{"formula": "intermetallic Ca2MgRu2", "sg": "#71", "xc": "BEEF-vdW", "formation energy [eV per atom]": 0.02}
{"formula": "intermetallic RhCuAl4", "sg": "#12", "xc": "PBEsol", "formation energy [eV per atom]": -0.41}
{"formula": "Mg7S5SeTe", "sg": "#160", "xc": "r2SCAN", "formation energy [eV per atom]": -1.51}
{"formula": "hafnium tantalum vanadium germanide HfTaV2Ge2", "sg": "#99", "xc": "r2SCAN", "formation energy [eV per atom]": -0.57}